Calculated properties

Q: What does ωB97M-V without VV10//ωB97X-D3(BJ) give for gaseous Rh(C5Me5)(CO)2 (name: dicarbonyl(pentamethylcyclopentadienyl)rhodium)?
A: The total dipole moment is 3.54 D.

Task: estimate the rev-vdW-DF2 result for the reaction CH3CHCHC(CH3)O* → CH3CCHC(CH3)O* + H* on Si-terminated CoSi2(111).
Answer: C-H bond length in the transition state (breaking bond) 1.81 Å, absolute value of the transition-state imaginary frequency, frozen slab 557 1/cm, Q_ads^TS (Bader, net) -1.55 e and ZPE difference between transition state and initial state -0.15 eV

Task: estimate the r2SCAN + T-matrix and Boltzmann transport result for a F_O center in monoclinic gallium oxide (threefold (two octahedral Ga neighbors) O site, charge +1, no free-carrier scattering, 1e20 defects/cm³, averaged over directions) (remark: this method missed its lab check on dopants that give free carriers; the defect's scattering is probably a little low).
Answer: lattice thermal conductivity κL at 300 K for a boundary mean free path of 20 nm 5.79 W/mK, lattice thermal conductivity κL at 300 K for a boundary mean free path of 100 nm 9.48 W/mK and lattice thermal conductivity κL at 300 K for a boundary mean free path of 1000 nm 14.5 W/mK

Q: What does r2SCAN-D4//ωB97X-D3(BJ) give for the H⁻ + Ru(CO)₄⁺ ion-pair channel of gas-phase RuH(CO)₄ under electron impact (remark: not checked against measurements)?
A: The thermochemical threshold Eth(0 K) is 9.39 eV.

Q: What does RPBE//rev-vdW-DF2 give for the reaction Ti(N(CH3)2)* → Ti(CH3NCH2)* + H* on Si-terminated C54-TiSi2(111) (remark: the barrier may be too low, as DFT didn't follow the whole path)?
A: The Ea from the adsorbed reactant is 1.21 eV.

Task: estimate the r²SCAN result for Ag at the Σ13 (510)[001] symmetric tilt grain boundary in fcc Cu (one solute atom per 0.98 nm²) (remark: only its sign was checked against measurements).
Answer: ΔW_sep per solute atom (Rice-Wang), solute at the most stable site of either fracture surface, negative for embrittlement 0.03 eV and change in work of separation per unit area (solute at its most stable site on either fracture surface) 0.00 J/m^2

Q: What does ωB97M-V//ωB97X-D3(BJ) give for the gas-phase dissociation IrMe(CO) → Ir(CO) + CH3 (remark: not checked against measurements)?
A: The bond dissociation energy (BDE) at 0 K is 2.25 eV.

Task: estimate the r2SCAN-D4//ωB97X-D3(BJ) result for dissociative ionization of gas-phase MnH(CO)₅ by electron impact to give Mn(CO)₅⁺ + H + 2e⁻ (remark: not checked against measurements).
Answer: thermochemical threshold Eth(0 K) 10.65 eV

Q: What does ωB97M-V//PBE0-D3(BJ) give for the gas-phase reaction Zr(OH)3 → Zr(OH)2 + OH (remark: not checked against measurements; spin-contaminated; a ground state's spin is unsure)?
A: The DH_298 (bond dissociation enthalpy) is 551.5 kJ/mol, the reaction Gibbs energy, ΔrG, at T = 298 K and p = 1 bar is 515 kJ/mol, the reaction Gibbs energy, ΔrG, at T = 500 K and p = 1 bar is 490 kJ/mol and the reaction Gibbs energy, ΔrG, at T = 700 K and p = 1 bar is 464 kJ/mol.

Task: estimate the CCSD(T)//ωB97X-D3(BJ) result for the gas-phase dissociative ionization e⁻ + AlMe(SiMe3) → Al(SiMe3)⁺ + CH3 + 2 e⁻ (remark: not checked against measurements).
Answer: thermochemical threshold Eth(0 K) 8.80 eV

Q: What does DD-PBE0 give for interstitial O in amorphous In-Ga-Zn oxide (In:Ga:Zn = 1:2:1) (at a site where it rests at charge 0 as a peroxide ion, with O bonded to Ga at 1.89 Å, Zn at 2.09 Å, and O bonded to Zn at 2.03 Å, In at 2.16 Å, Fermi level at the conduction band minimum, against ½O2) (remark: a learned potential made the glass; not checked against measurements, and a related check on crystals missed; one site in one model)?
A: The defect formation energy, q = 0 is 0.83 eV and the defect formation energy, q = -2 is -2.31 eV.

Task: estimate the HSE06 on r2SCAN geometries result for the intrinsic stacking fault (ISF) on (111) in silicon (Si) in Fd3̄m (with 2×10²⁰ free electrons per cm³) (remark: not checked against measurements).
Answer: planar fault energy 55.1 mJ/m²